DFT results

Q: What does DFT-HSE06 give for Pb on the Hf site in CdI2-type hafnium disulfide?
A: The nearest-neighbour Pb–S distance, charge state 0 is 2.62 Å, the Pb dopant offset from the lattice site at q = 0 is 0.00 Å, the nearest-neighbour Pb–S distance, charge state -1 is 2.70 Å, the Pb dopant offset from the lattice site at q = -1 is 0.02 Å, the nearest-neighbour Pb–S distance, charge state -2 is 2.75 Å and the Pb dopant offset from the lattice site at q = -2 is 0.01 Å.